Formula	System	Method	Remark	Hf 4f7/2 core-level binding energy (CLBE, from the surface's pre-adsorption vacuum level, aligned to one measured peak) [eV]
hydroxylated monoclinic HfO2(-111), with 2.3 terminal OH and 2.3 bridging OH per nm²	surface Hf atom (bonded to 6 O, and to O of the adsorbate; 1.6 Å below the adsorbate-free surface's top heavy atom) beside intact adsorbed RuCpEt(CO)2, coverage 0.76 per nm²	HSE06 ΔSCF on r2SCAN+rVV10 geometries	its lab check passed, but had no case like this; its calibration, in a metal, may not carry over; less sure for a transition metal in a compound	21.65